Computed values

We ran DFT-HSE06 on S-decorated O vacancy near the interface of amorphous SiO2 on amorphous InGaZnO4 (5.6 Å into the amorphous SiO2 from interface 1) (remark: one site in one model; not checked against measurements) and found that its binding energy (positive if bound) relative to a free S atom (charge +1 before and after) is 3.52 eV and its binding energy (positive if bound) relative to a free S atom (charge 0 before and after) is 4.63 eV.

When a Si dangling bond (backed by two Si and one Ge, a centre of the Pb family) with added S near the interface of SiO2 on fully strained Si0.75Ge0.25(001) (a∥ = a_Si) (0.9 Å into the Si0.75Ge0.25 from interface 1) is calculated with HISS (remark: one site in one model; the site was built around H, so may be tight; a lower structure may be missing; the passivant also bonds to other atoms; the defect moves or rebonds away from this site; not checked against measurements), the binding energy (positive if bound) relative to a free S atom (charge +1 before and after) is 3.56 eV and the binding energy (positive if bound) relative to a free S atom (Fermi level at the VBM of Si0.75Ge0.25) is 3.41 eV.

When the N_2O≡Si• dangling bond with added S, near the Si4O5N2/Si(001) interface (4.1 Å into the amorphous Si4O5N2 from interface 1) is calculated with DFT-HSE06 (remark: one site in one model; the site was built around H, so may be tight; a lower structure may be missing; the passivant also bonds to other atoms; its rebonding leaves an atom further out short of a bond; not checked against measurements), the binding energy (positive if bound) relative to a free S atom (charge +1 before and after) is 2.56 eV and the binding energy (positive if bound) relative to a free S atom (Fermi level at the VBM of Si) is 2.44 eV.